DFT results

Cs₄OsO₄ (#87) by r2SCAN meta-GGA => abs(m_spin) on Os (SOC) 0.79 Bohr magnetons